Simulation summary

According to HSE06 on r²SCAN geometries, an O atom (bonded to 3 In and 1 Ga; 3.46 Å from the defect) at an O vacancy (charge +2; the missing O was bonded to 2 In and 2 Ga; nearest metals In at 2.2 Å, Ga at 2.2 Å, Ga at 2.3 Å, In at 2.4 Å and In at 3.0 Å) in non-crystalline In–Ga–Zn oxide with [In]:[Ga]:[Zn] = 3:2:1 (remark: such values missed their lab check; a learned potential made the glass; includes a lasting rearrangement of the glass) has a C_Q(¹⁷O) of -1.43 MHz. At the HSE06 on r²SCAN geometries level, an O atom (bonded to 2 Ga and 1 Zn; 2.83 Å from the defect) at an O vacancy holding one H (charge +1; as H on metal; the missing O was bonded to 1 In and 3 Zn; nearest metals Zn at 1.9 Å, Zn at 1.9 Å, Zn at 2.3 Å, In at 2.4 Å and Ga at 3.6 Å) in amorphous InGaZnO4 generated with a cooling rate of 270 K/ps (remark: such values missed their lab check; a learned potential made the glass; the sign means little, as η is near 1) shows a C_Q(¹⁷O) of 2.85 MHz.